DFT results

[DFT (r2SCAN)] CrNiRuAl in F4̄3m: mean Bader basin volume (Cr) = 10.0 Å³, mean Bader basin volume (Ni) = 14.1 Å³, mean Bader basin volume (Ru) = 20.7 Å³, mean Bader basin volume (Al) = 5.7 Å³
[DFT (r2SCAN)] SrAu4Sn12 in Im-3: mean Bader basin volume (Sr) = 22.0 Å³, mean Bader basin volume (Au) = 26.3 Å³, mean Bader basin volume (Sn) = 26.8 Å³
[DFT (r2SCAN)] BaPt₂CuZn₄ in R3̄m: mean Bader basin volume (Ba) = 29.1 Å³, mean Bader basin volume (Pt) = 24.6 Å³, mean Bader basin volume (Cu) = 11.9 Å³, mean Bader basin volume (Zn) = 14.5 Å³
[DFT (r2SCAN)] Ba₂Mn₅Ge₄ in C2/m: mean Bader basin volume (Ba) = 29.0 Å³, mean Bader basin volume (Mn) = 15.2 Å³, mean Bader basin volume (Ge) = 28.7 Å³
[DFT (r2SCAN)] La3Y2Ge3 in P63/mcm: mean Bader basin volume (La) = 27.7 Å³, mean Bader basin volume (Y) = 18.4 Å³, mean Bader basin volume (Ge) = 35.0 Å³
[DFT (r2SCAN)] CaMg9Rh2 in I41/amd: mean Bader basin volume (Ca) = 17.8 Å³, mean Bader basin volume (Mg) = 12.7 Å³, mean Bader basin volume (Rh) = 61.1 Å³
[r2SCAN+rVV10] B1 plutonium monoantimonide: mean Bader basin volume (Pu) = 23.9 Å³, mean Bader basin volume (Sb) = 39.3 Å³
[DFT (r2SCAN)] Ca3Cu2In4 in C2/m: mean Bader basin volume (Ca) = 14.9 Å³, mean Bader basin volume (Cu) = 23.8 Å³, mean Bader basin volume (In) = 31.2 Å³
[DFT (r2SCAN)] copper germanide in Pm3̄m: mean Bader basin volume (Cu) = 11.6 Å³, mean Bader basin volume (Ge) = 14.9 Å³
[DFT (r2SCAN)] RbLiTb₂S₄ in Cmcm: mean Bader basin volume (Rb) = 26.3 Å³, mean Bader basin volume (Li) = 3.2 Å³, mean Bader basin volume (Tb) = 16.5 Å³, mean Bader basin volume (S) = 32.6 Å³
[DFT (r2SCAN)] Cr₂NiPt₆ in Fmmm: mean Bader basin volume (Cr) = 9.2 Å³, mean Bader basin volume (Ni) = 10.2 Å³, mean Bader basin volume (Pt) = 16.7 Å³
[r2SCAN+rVV10] SnAs₂ in Pbam: mean Bader basin volume (Sn) = 23.4 Å³, mean Bader basin volume (As) = 28.9 Å³
[DFT (r2SCAN)] Ba₃Bi₂CdO₉ in P3̄m1: mean Bader basin volume (Ba) = 23.6 Å³, mean Bader basin volume (Bi) = 12.2 Å³, mean Bader basin volume (Cd) = 12.8 Å³, mean Bader basin volume (O) = 14.1 Å³
[DFT (r2SCAN)] Sc₄HfAg in P4/mmm: mean Bader basin volume (Sc) = 18.2 Å³, mean Bader basin volume (Hf) = 35.5 Å³, mean Bader basin volume (Ag) = 28.9 Å³
[DFT (r2SCAN)] Ti₄Ta₂C₃As₃ in C2/c: mean Bader basin volume (Ti) = 9.0 Å³, mean Bader basin volume (Ta) = 12.6 Å³, mean Bader basin volume (C) = 13.2 Å³, mean Bader basin volume (As) = 20.7 Å³
[r2SCAN+rVV10] C₆H₇ClN₄O₂ in C2/c: mean Bader basin volume (C) = 7.8 Å³, mean Bader basin volume (H) = 5.7 Å³, mean Bader basin volume (O) = 15.3 Å³, mean Bader basin volume (N) = 12.2 Å³, mean Bader basin volume (Cl) = 26.0 Å³
[r2SCAN+rVV10] C₁₀H₆Br₂O₂ in P2₁/c: mean Bader basin volume (C) = 10.0 Å³, mean Bader basin volume (H) = 6.2 Å³, mean Bader basin volume (O) = 15.4 Å³, mean Bader basin volume (Br) = 34.1 Å³
[DFT (r2SCAN)] Sc₅Ru₄Rh in P4/mmm: mean Bader basin volume (Sc) = 10.0 Å³, mean Bader basin volume (Ru) = 22.6 Å³, mean Bader basin volume (Rh) = 22.7 Å³
[r2SCAN+rVV10] Cs₂HoYSe₄ in P2/m: mean Bader basin volume (Cs) = 36.5 Å³, mean Bader basin volume (Ho) = 16.3 Å³, mean Bader basin volume (Y) = 15.4 Å³, mean Bader basin volume (Se) = 37.3 Å³
[DFT (r2SCAN)] Ca2Zn4Al3 in Cmce: mean Bader basin volume (Ca) = 14.2 Å³, mean Bader basin volume (Zn) = 22.4 Å³, mean Bader basin volume (Al) = 17.7 Å³
[r2SCAN+rVV10] Sr₅PbBr₁₂ in C2/m: mean Bader basin volume (Sr) = 19.8 Å³, mean Bader basin volume (Pb) = 25.5 Å³, mean Bader basin volume (Br) = 42.8 Å³
[r2SCAN+rVV10] beta-cesium tin iodide: mean Bader basin volume (Cs) = 43.8 Å³, mean Bader basin volume (Sn) = 24.1 Å³, mean Bader basin volume (I) = 53.2 Å³
[r2SCAN+rVV10] C₂₄H₂₀N₆O₂ in P1̄: mean Bader basin volume (C) = 9.6 Å³, mean Bader basin volume (H) = 5.3 Å³, mean Bader basin volume (O) = 16.5 Å³, mean Bader basin volume (N) = 15.7 Å³
[DFT (r2SCAN)] yttrium oxide in Pbca: mean Bader basin volume (Y) = 12.8 Å³, mean Bader basin volume (O) = 15.3 Å³
[r2SCAN+U] La₄Cu₃MoO₁₂ in P2₁/m: mean Bader basin volume (La) = 18.2 Å³, mean Bader basin volume (Cu) = 13.3 Å³, mean Bader basin volume (Mo) = 9.9 Å³, mean Bader basin volume (O) = 14.7 Å³
[DFT (r2SCAN)] Tl2EuP4O12 in I-4: mean Bader basin volume (Tl) = 28.2 Å³, mean Bader basin volume (Eu) = 18.0 Å³, mean Bader basin volume (P) = 3.0 Å³, mean Bader basin volume (O) = 16.1 Å³
[r2SCAN+rVV10] C₇H₁₁MnN₂O₄P in P2₁: mean Bader basin volume (N) = 12.4 Å³, mean Bader basin volume (H) = 5.1 Å³, mean Bader basin volume (Mn) = 10.7 Å³, mean Bader basin volume (C) = 10.0 Å³, mean Bader basin volume (P) = 3.3 Å³, mean Bader basin volume (O) = 16.9 Å³
[DFT (r2SCAN)] scandium monogermanide in Immm: mean Bader basin volume (Sc) = 12.0 Å³, mean Bader basin volume (Ge) = 26.6 Å³
[DFT (r2SCAN)] TaCo₂B in P2₁/c: mean Bader basin volume (Ta) = 12.2 Å³, mean Bader basin volume (Co) = 11.0 Å³, mean Bader basin volume (B) = 8.5 Å³
[r2SCAN+U] Mg₂NiWO₆ in R3: mean Bader basin volume (Mg) = 4.7 Å³, mean Bader basin volume (Ni) = 9.0 Å³, mean Bader basin volume (W) = 8.5 Å³, mean Bader basin volume (O) = 12.9 Å³
[DFT (r2SCAN)] La₃Pt₂Au₄ in C2/m: mean Bader basin volume (La) = 21.0 Å³, mean Bader basin volume (Pt) = 25.5 Å³, mean Bader basin volume (Au) = 24.9 Å³
[DFT (r2SCAN)] Cu₂InSi in P2₁/m: mean Bader basin volume (Cu) = 13.6 Å³, mean Bader basin volume (In) = 19.8 Å³, mean Bader basin volume (Si) = 15.6 Å³